First-principles data

crystal & symmetry & theory & remark & electron effective mass [m0] \\
\hline
ZnAgRbS₂ & C2/c & BEEF-vdW & - & 0.20 \\
AlGeO₃ & P-31m & BLYP & - & 0.41 \\
GaAuS₂ & Cc & DFT (LDA) & - & 0.22 \\
RhLiAg₂H₆ & P-3m1 & DFT-PBEsol & - & 0.48 \\
TiMn₂CdO₆ & R3 & PBEsol+U & - & 4.07 \\
Ca₄Cl₃FAt₄ & I-42m & r²SCAN+D3(BJ) & - & 0.27 \\
GaSc3N3As & P3m1 & HSE12s & doubtful: the gap is so narrow that the bands may be inverted & 0.26 \\
MgAgAsS₄ & I-4 & DFT (r2SCAN) & doubtful & 0.67 \\
NaBeAs & P-6m2 & DFT (r2SCAN) & doubtful & 0.39 \\
NbCaNO₂ & P4mm & DFT-PBEsol & doubtful & 0.61 \\
Zn₃Cd₃S₂Se₄ & P3m1 & r²SCAN+rVV10 & - & 0.13 \\
LiTiRhPb & F-43m & DFT-PBEsol & - & 1.00 \\
BeRb₂O₂ & Ibam & DFT (r2SCAN) & - & 0.47 \\
ThK₂GeSeS₃ & Pm & DFT-PBEsol & - & 0.82 \\
Ga₅In₂P₃As₄ & R3m & AK13 & - & 0.12 \\
Sn₃MgPb₂Se₆ & C2/m & DFT-PBEsol & doubtful & 0.15 \\